Pb4GeTeS4 (space group No. 160); r2SCAN+rVV10 shifted to the HSE06 gap; static index of refraction (electronic only): 4.08; optical permittivity ε_opt: 16.7; index of refraction at 589 nm: 5.36; optical birefringence (λ → ∞): 0.068; birefringence at 589 nm: 0.309; energy at which direct absorption first reaches 1 per micrometre: 1.09 eV